| crystal | space group | functional | result |
|---|---|---|---|
| ScRu2Al | Fm-3m | anisotropic Eliashberg theory in r²SCAN | r2SCAN superconducting critical temperature from the anisotropic Eliashberg equations 2.8 K |
| LiAl(CN2)2 | C222 | rev-vdW-DF2 | total magnetic moment per atom 0.0 Bohr magnetons per atom |